[SCAN] SnSi5C2Ge4 in No. 8, +1.6% uniaxial strain along [100]: density of states within about 0.4 eV of the Fermi energy = 0.047 states/eV per atom, elastic strain energy = 2.101 meV/atom, applied uniaxial stress (σ > 0 for tension) = 2.398 GPa
[DFT-PBE] zinc-blende GaSb in F-43m: formation enthalpy = -0.17 eV per atom; vs lab value: formation enthalpy = -0.217 eV/atom (298 K)
[RPBE] spinel Co3S4, -0.8% uniaxial strain along [001]: calculated bandgap = 0.00 eV
[DFT (LDA)] Ru2AsS in No. 25, at 5 GPa: distance from Ru to its farthest first-shell neighbor = 2.909 angstrom, volume change = -2.527 %
[MACE-MPA-0 (machine-learned potential)] ZrSe2, sheet, +2.4% uniaxial strain along a shortest lattice vector: elastic strain energy = 4.336 meV/atom, 2D uniaxial stress σ (positive in tension) = 1.336 N/m
[BLYP] HgSnSeTe in No. 46 (remark: doubtful: the gap is so narrow that the bands may be crossed or inverted): calculated minimum direct band gap = 0.259 eV
[MACE-MPA-0 (machine-learned potential)] RuCuGa4 in No. 47 (remark: without LO-TO splitting): ω_max(Γ) = 201 cm-1
[CHGNet 0.3.0 (machine-learned potential)] HFeS2 in No. 63, at 3 GPa: atomic volume = 13.4 A^3/atom